Formula  System  Functional  Remark  Result
isolated neutral Be–Be atom pair  lowest electronic state found, relative to the separate atoms  scalar-relativistic CCSD(T)  not checked against measurements  interaction energy (1.2 Å apart) 6.971 eV; interaction energy (1.3 Å apart) 5.203 eV; interaction energy (1.4 Å apart) 3.970 eV; interaction energy (1.5 Å apart) 2.897 eV; interaction energy (1.6 Å apart) 2.104 eV; interaction energy (1.8 Å apart) 0.936 eV
the gas-phase reaction [Be(OMe)2]2 → 2 Be(OMe)2  -  a collision-limit estimate on PBE0-D3(BJ)  not checked against measurements  log10 of an upper bound on the high-pressure rate constant in s⁻¹ (200 °C) -4.1; log10 of an upper bound on the high-pressure rate constant in s⁻¹ (300 °C) 0.4; log10 of an upper bound on the high-pressure rate constant in s⁻¹ (400 °C) 3.5